- gaseous MoH(NHSi(OSiH3)3)(cyclo[CH2CHCHCHCHCHCH])(CO)2: ωB97X-D3(BJ) (remark: a species has a lower, rearranged form) dipole moment 5.41 D
- gaseous Mn(CH3S)Cp: ωB97X-D3(BJ) dipole moment 2.47 D
- gaseous Sc(C2H5)Cp2: ωB97X-D3(BJ) dipole moment 0.84 D
- gaseous RhCp(vtms), name: (cyclopentadienyl)(vinyltrimethylsilane)rhodium: ωB97M-V without VV10//ωB97X-D3(BJ) dipole moment 0.90 D
- gaseous Y(NH2)(OEt)2, name: amidodiethoxoyttrium: ωB97M-V without VV10//ωB97X-D3(BJ) dipole moment 0.39 D
- gaseous Pt(CH3N(CH3)NH)(CH3)(cod), cod: 1,5-cyclooctadiene: ωB97X-D3(BJ) dipole moment 2.69 D
- gaseous Ni(CH3CH(CH3)O)Cl: ωB97X-D3(BJ) dipole moment 3.28 D
- gaseous Mo((CH3)3CN)2(N(CH3)2)(CH3O): ωB97X-D3(BJ) dipole moment 1.95 D
- gaseous Ni(SiH3)(dmap), dmap: 1-dimethylamino-2-propoxide: ωB97X-D3(BJ) dipole moment 5.33 D
- gaseous GeH3NHN(CH3)2: ωB97X-D3(BJ) dipole moment 1.40 D
- gaseous Ru(NH2)F4: ωB97X-D3(BJ) dipole moment 4.13 D
- gaseous MoH(CH2SiH2CH2SiH3)Cp2: ωB97X-D3(BJ) dipole moment 3.04 D
- gaseous RhH(SiCl3)Cl(PF3): ωB97X-D3(BJ) dipole moment 3.42 D
- gaseous Pt(HCOO)F5: ωB97X-D3(BJ) dipole moment 7.30 D
- gaseous Rh(CH2CHCH2)2(CH3CH2O): ωB97X-D3(BJ) dipole moment 3.45 D
- gaseous W(SiHCl2)Br4: ωB97X-D3(BJ) dipole moment 1.27 D
- gaseous Mn(CF3)(CO)4, name: tetracarbonyl(trifluoromethyl)manganese: ωB97M-V without VV10//ωB97X-D3(BJ) dipole moment 2.49 D
- gaseous Ru(NH2)2Cl2: ωB97X-D3(BJ) dipole moment 5.42 D
- gaseous W((CH3)3CN)2(N(CH3)2)Cl: ωB97X-D3(BJ) dipole moment 3.60 D
- gaseous Al(hfac)Cl2, hfac: hexafluoroacetylacetonate: ωB97X-D3(BJ) dipole moment 3.91 D
- gaseous V(SiClF2)Cl3: ωB97X-D3(BJ) dipole moment 2.17 D
- gaseous SiH(N(CH3)2)2(OCH3): ωB97X-D3(BJ) dipole moment 1.84 D
- gaseous MoH(NHSi(NH2)3)(CO)5: ωB97X-D3(BJ) dipole moment 1.09 D
- gaseous Au(PCl3)Cl, from the crystal structure (P21/c, Z = 4, primitive cell): rev-vdW-DF2 dipole moment 4.97 D, lowest harmonic wavenumber 55 cm-1, mean Au-Cl bond length 2.245 Å, mean Au-P bond length 2.194 Å
- gaseous MoO2(SiCl3)(acac), acac: acetylacetonate: ωB97X-D3(BJ) (remark: a species has a lower, rearranged form) dipole moment 8.78 D
- gaseous Nb(N(CH3)2)4(CH3O): ωB97X-D3(BJ) dipole moment 1.53 D
- gaseous NbH4Cp: ωB97X-D3(BJ) dipole moment 3.48 D
- free pair of neutral tantalum and lead atoms, positive sign corresponds to δ+ on Pb, lowest electronic state obtained: scalar-relativistic r2SCAN dipole moment (1.6 Å apart) -2.51 D, dipole moment (1.8 Å apart) -0.62 D, dipole moment (2 Å apart) -1.25 D, dipole moment (2.2 Å apart) -1.68 D, dipole moment (2.4 Å apart) -1.58 D
- gaseous Co(vtms)(CO)(NO), name: carbonyl(nitrosyl)(vinyltrimethylsilane)cobalt: ωB97M-V without VV10//ωB97X-D3(BJ) (remark: spin-contaminated) dipole moment 2.33 D
- gaseous WHF(CO)5: ωB97X-D3(BJ) dipole moment 1.42 D
- gaseous Pt(CH3S)Cl(CO)2: ωB97X-D3(BJ) dipole moment 3.08 D
- gaseous Hg(S2CNMe2)2, from the crystal with space group C2/c, 2 formula units per primitive cell: rev-vdW-DF2 dipole moment 0.06 D, lowest harmonic wavenumber 7 cm-1, mean Hg-S bond length 2.598 Å